First-principles data

Formula, Space group, Method, Result
LaCu₂Al, #194, r2SCAN meta-GGA, 3p-projected electron count per Al site in the occupied bands 2.7; mean energy of the filled aluminum 3p states measured from the Fermi level -2.52 eV
Sc₄RuPd₃, #123, r2SCAN meta-GGA, 3d-projected electron count per Sc site in the occupied bands 1.8; mean energy of the filled scandium 3d states measured from the Fermi level -2.36 eV; 4d-projected electron count per Ru site in the occupied bands 7.6; mean energy of the filled ruthenium 4d states measured from the Fermi level -2.10 eV; 4d-projected electron count per Pd site in the occupied bands 9.3; mean energy of the filled palladium 4d states measured from the Fermi level -3.69 eV
MoTeO₆, #148, r2SCAN meta-GGA, 4d-projected electron count per Mo site in the occupied bands 3.3; occupied Mo 4d band centre relative to the VBM -4.29 eV; 5s-projected electron count per Te site in the occupied bands 0.6; occupied Te 5s band centre relative to the VBM -9.77 eV; 5p-projected electron count per Te site in the occupied bands 1.1; occupied Te 5p band centre relative to the VBM -5.81 eV
ZnCo(PO4)(OH), P-1, r²SCAN+U, 3p-projected electron count per P site in the occupied bands 1.0; occupied P 3p band centre relative to the VBM -5.98 eV; 2p-projected electron count per O site in the occupied bands 5.2; occupied O 2p band centre relative to the VBM -3.91 eV
tin(IV) iodate, #2, r²SCAN+rVV10, 2p-projected electron count per O site in the occupied bands 4.9; occupied O 2p band centre relative to the VBM -2.45 eV
Ti₃VN₄, #221, r2SCAN meta-GGA, 3d-projected electron count per Ti site in the occupied bands 2.4; mean energy of the filled titanium 3d states measured from the Fermi level -4.23 eV; 3d-projected electron count per V site in the occupied bands 3.5; mean energy of the filled vanadium 3d states measured from the Fermi level -2.97 eV; 2p-projected electron count per N site in the occupied bands 4.2; mean energy of the filled nitrogen 2p states measured from the Fermi level -5.49 eV
Zr₆TiBi₂, #189, r2SCAN meta-GGA, 4d-projected electron count per Zr site in the occupied bands 3.1; mean energy of the filled zirconium 4d states measured from the Fermi level -1.63 eV; 3d-projected electron count per Ti site in the occupied bands 3.0; mean energy of the filled titanium 3d states measured from the Fermi level -1.41 eV; 6s-projected electron count per Bi site in the occupied bands 1.6; mean energy of the filled bismuth 6s states measured from the Fermi level -11.84 eV
ScRh₄Ge₂, #62, r2SCAN meta-GGA, 4p-projected electron count per Ge site in the occupied bands 2.7; mean energy of the filled germanium 4p states measured from the Fermi level -4.40 eV
Co4RhPt3, C2/m, r2SCAN meta-GGA, 3d-projected electron count per Co site in the occupied bands 7.7; mean energy of the filled cobalt 3d states measured from the Fermi level -2.86 eV; 4d-projected electron count per Rh site in the occupied bands 8.3; mean energy of the filled rhodium 4d states measured from the Fermi level -2.69 eV; 5d-projected electron count per Pt site in the occupied bands 9.0; mean energy of the filled platinum 5d states measured from the Fermi level -3.92 eV
Ba₃Mn₂TaO₉, #12, r²SCAN+U, 2p-projected electron count per O site in the occupied bands 5.1; occupied O 2p band centre relative to the VBM -2.68 eV
magnesium orthostannate, #91, r2SCAN meta-GGA, 5s-projected electron count per Sn site in the occupied bands 0.7; occupied Sn 5s band centre relative to the VBM -5.68 eV; 5p-projected electron count per Sn site in the occupied bands 0.9; occupied Sn 5p band centre relative to the VBM -3.26 eV; 2p-projected electron count per O site in the occupied bands 5.3; occupied O 2p band centre relative to the VBM -1.65 eV
clinohedrite (CaZnSiO₄·H₂O), -, r2SCAN meta-GGA, 3d-projected electron count per Zn site in the occupied bands 9.9; occupied Zn 3d band centre relative to the VBM -3.94 eV; 1s-projected electron count per H site in the occupied bands 0.4; occupied H 1s band centre relative to the VBM -6.91 eV; 3p-projected electron count per Si site in the occupied bands 0.9; occupied Si 3p band centre relative to the VBM -3.66 eV